Calculated properties

DD-PBE0 on HSE06 geometries predicts that interstitial N in gallium mononitride (charge +1, spin 1, about Cs symmetry, nucleus: Ga with 4 N at 1.96 Å, 2.91 Å from the atom with the most spin) has a quadrupole coupling eQVzz/h of ⁶⁹Ga of 2.43 MHz and a net spin on the atom (in its Voronoi cell) of 0.002 electrons. DD-PBE0 on HSE06 geometries predicts that an In vacancy defect in monoclinic indium gallium zinc oxide (P2/m, No. 10) (Ga and Zn ordered in rows, charge 0, spin 1/2, on the In site with 6 O at a mean 2.19 Å, about C1 symmetry, nucleus: Ga with 4 O at 1.80 to 1.97 Å, 2.31 Å from the atom with the most spin) (remark: the state is in doubt) has a quadrupole coupling eQVzz/h of ⁶⁹Ga of 34.6 MHz and a net spin on the atom (in its Voronoi cell) of -0.002 electrons.